Calculated properties

Calculations on the reaction Si-H* + Si(nPr)Cl3 → Si-Si(nPr)Cl2* + HCl (ligand exchange on a hydrogen-ended surface) on Si(100)-(2×1), with one H on each dimer atom (1.18 nm² cell) with transition-state theory on rev-vdW-DF2//r2SCAN+rVV10 (remark: not checked against measurements; another reaction may be faster) yield a log₁₀ of the rate of crossing the barrier from the gas, per free site, in s⁻¹, at p = 1 Torr and T = 100 °C of -17.9, a log₁₀ of the rate of crossing the barrier from the gas, per free site, in s⁻¹, at p = 1 Torr and T = 200 °C of -14.1, a log₁₀ of the rate of crossing the barrier from the gas, per free site, in s⁻¹, at p = 1 Torr and T = 300 °C of -11.6, a log₁₀ of the rate of crossing the barrier from the gas, per free site, in s⁻¹, at p = 1 Torr and T = 400 °C of -9.8, a log₁₀ of the first-order rate constant for reaction from the adsorbed state, in s⁻¹, at 100 °C of -9.9 and a log₁₀ of the first-order rate constant for reaction from the adsorbed state, in s⁻¹, at 200 °C of -5.1. Calculations on the etch step (*O)3Si(NH2) + H2O(g) → (*O)3Si(OH) + NH3(g) (H2O replacing NH2) on (101)-oriented α-cristobalite SiO₂ with 4.9 single surface silanol groups per square nanometer (1.63 nm² surface cell) with transition-state theory on HSE06-D3(BJ)//r2SCAN+rVV10 with a CCSD(T) cluster correction (remark: r2SCAN+rVV10 missed its lab check on barriers) yield a base-10 logarithm of the reaction rate in s⁻¹ per unoccupied site, starting from the gaseous reactant at 1 Torr and 25 °C of -13.5, a base-10 logarithm of the reaction rate in s⁻¹ per unoccupied site, starting from the gaseous reactant at 1 Torr and 250 °C of -6.6, a base-10 logarithm of the reaction rate in s⁻¹ per unoccupied site, starting from the gaseous reactant at 1 Torr and 600 °C of -2.8, a base-10 logarithm of the first-order rate constant in s⁻¹ for reaction of the adsorbed reactant at 25 °C of -12.9, a base-10 logarithm of the first-order rate constant in s⁻¹ for reaction of the adsorbed reactant at 250 °C of -1.6 and a base-10 logarithm of the first-order rate constant in s⁻¹ for reaction of the adsorbed reactant at 600 °C of 4.5.